* C (Fd-3m), Au on C's site, charge +2, spin 1/2, about C3v symmetry, nucleus: C with 3 C at 1.48 to 1.51 Å and 1 Au at 1.90 Å, 3.16 Å from the atom with the most spin, mean of 3 alike: r2SCAN on HSE06 geometries spin density integrated over the atom's Voronoi cell 0.042 electrons
* a-Ga2O3, H atom (neighbours Ga at 1.56 Å (which has 3 O); nearest O at 2.41 and 2.62 Å) at an O vacancy holding one H (charge 0; as H on metal; the missing O was bonded to 3 Ga; nearest metals Ga at 1.8 Å, Ga at 2.3 Å, Ga at 2.8 Å, Ga at 3.1 Å and Ga at 3.6 Å): LAK on r2SCAN geometries (remark: a learned potential made the glass; this form is never the stable one in HSE06) Ns↑ − Ns↓ in the atom's PAW sphere 0.001 electrons